{"compound": "grattarolaite (Fe₃O₃(PO₄))", "method": "r2SCAN", "modulus of elasticity in shear [GPa]": 54, "modulus of elasticity in tension [GPa]": 144}
{"compound": "Sc₄Pd₂In₅", "space_group": "P2/m", "method": "r2SCAN", "modulus of elasticity in shear [GPa]": 38, "modulus of elasticity in tension [GPa]": 99}
{"compound": "MgFeO(BO₃) warwickite", "method": "r2SCAN+U", "modulus of elasticity in shear [GPa]": 76, "modulus of elasticity in tension [GPa]": 196}
{"compound": "Ni₂Si", "space_group": "I4/mmm", "method": "r2SCAN", "modulus of elasticity in shear [GPa]": 57, "modulus of elasticity in tension [GPa]": 156, "measured": "Ni2Si (Pnma): Young's modulus 160.88 GPa"}
{"compound": "CsDyS2", "space_group": "P63/mmc", "method": "r2SCAN", "modulus of elasticity in shear [GPa]": 27, "modulus of elasticity in tension [GPa]": 69}
{"compound": "KNi4P2", "space_group": "R-3m", "method": "r2SCAN", "modulus of elasticity in shear [GPa]": 32, "modulus of elasticity in tension [GPa]": 86}
{"compound": "ZrW7", "space_group": "P4/mmm", "method": "r2SCAN", "modulus of elasticity in shear [GPa]": 124, "modulus of elasticity in tension [GPa]": 324}
{"compound": "Sc5AsTe5", "space_group": "C2/m", "method": "r2SCAN+rVV10", "modulus of elasticity in shear [GPa]": 41, "modulus of elasticity in tension [GPa]": 100}
{"compound": "ScIr₂B₂", "space_group": "I4/mmm", "method": "r2SCAN", "modulus of elasticity in shear [GPa]": 130, "modulus of elasticity in tension [GPa]": 327}
{"compound": "LiCaNi₂Ge₂", "space_group": "P-3m1", "method": "r2SCAN", "modulus of elasticity in shear [GPa]": 45, "modulus of elasticity in tension [GPa]": 113}
{"compound": "Sc₃CBi", "space_group": "Pm-3m", "method": "r2SCAN", "modulus of elasticity in shear [GPa]": 72, "modulus of elasticity in tension [GPa]": 174}
{"compound": "CuSi₂P₃", "space_group": "Cc", "method": "r2SCAN", "modulus of elasticity in shear [GPa]": 66, "modulus of elasticity in tension [GPa]": 164}
{"compound": "BaOsSi", "space_group": "P4/nmm", "method": "r2SCAN", "modulus of elasticity in shear [GPa]": 17, "modulus of elasticity in tension [GPa]": 42}
{"compound": "Mg₇Al₂₂O₄₀", "space_group": "Cm", "method": "r2SCAN", "modulus of elasticity in shear [GPa]": 112, "modulus of elasticity in tension [GPa]": 284}
{"compound": "Sr₁₄Nb₆O₂₉", "space_group": "P1", "method": "r2SCAN+rVV10", "modulus of elasticity in shear [GPa]": 44, "modulus of elasticity in tension [GPa]": 115}
{"compound": "AgHg₂AlS₄", "space_group": "I-42m", "method": "r2SCAN", "modulus of elasticity in shear [GPa]": 17, "modulus of elasticity in tension [GPa]": 47}
{"compound": "Cu₅Au₄Al", "space_group": "P-1", "method": "r2SCAN", "modulus of elasticity in shear [GPa]": 36, "modulus of elasticity in tension [GPa]": 99}
{"compound": "Rh₃S₈", "space_group": "R-3", "method": "r2SCAN", "modulus of elasticity in shear [GPa]": 64, "modulus of elasticity in tension [GPa]": 161}
{"compound": "Cs₂K₂OI₂", "space_group": "I4/mmm", "method": "r2SCAN", "modulus of elasticity in shear [GPa]": 5, "modulus of elasticity in tension [GPa]": 12}
{"compound": "CaSeO₃", "space_group": "Pnma", "method": "r2SCAN", "modulus of elasticity in shear [GPa]": 32, "modulus of elasticity in tension [GPa]": 83}
{"compound": "KAg₃Zn₂", "space_group": "Cmcm", "method": "r2SCAN", "modulus of elasticity in shear [GPa]": 19, "modulus of elasticity in tension [GPa]": 50}
{"compound": "Sc₂Au", "space_group": "Pnma", "method": "r2SCAN", "modulus of elasticity in shear [GPa]": 36, "modulus of elasticity in tension [GPa]": 95}
{"compound": "Mg₁₄SnBi", "space_group": "P-6m2", "method": "r2SCAN", "modulus of elasticity in shear [GPa]": 19, "modulus of elasticity in tension [GPa]": 49}
{"compound": "NdCrB₄", "space_group": "Pbam", "method": "r2SCAN", "modulus of elasticity in shear [GPa]": 189, "modulus of elasticity in tension [GPa]": 427}
{"compound": "Tb₂Mo₂C₃", "space_group": "C2/m", "method": "r2SCAN", "modulus of elasticity in shear [GPa]": 105, "modulus of elasticity in tension [GPa]": 259}
{"compound": "TiCrAs₂", "space_group": "Pmma", "method": "r2SCAN", "modulus of elasticity in shear [GPa]": 67, "modulus of elasticity in tension [GPa]": 166}
{"compound": "SrZnSbF", "space_group": "P4/nmm", "method": "r2SCAN", "modulus of elasticity in shear [GPa]": 18, "modulus of elasticity in tension [GPa]": 49}
{"compound": "Ca4Ta2O9", "space_group": "P-3c1", "method": "r2SCAN+rVV10", "modulus of elasticity in shear [GPa]": 58, "modulus of elasticity in tension [GPa]": 151}
{"compound": "HgCd₂O₃", "space_group": "C2/m", "method": "r2SCAN", "modulus of elasticity in shear [GPa]": 20, "modulus of elasticity in tension [GPa]": 55}
{"compound": "Pt7InGe2", "space_group": "I4/mmm", "method": "r2SCAN", "modulus of elasticity in shear [GPa]": 57, "modulus of elasticity in tension [GPa]": 158}
{"compound": "FeNi₇", "space_group": "Fm-3m", "method": "r2SCAN", "modulus of elasticity in shear [GPa]": 105, "modulus of elasticity in tension [GPa]": 271}
{"compound": "CaBi2Se4", "space_group": "Pnma", "method": "r2SCAN", "modulus of elasticity in shear [GPa]": 17, "modulus of elasticity in tension [GPa]": 46}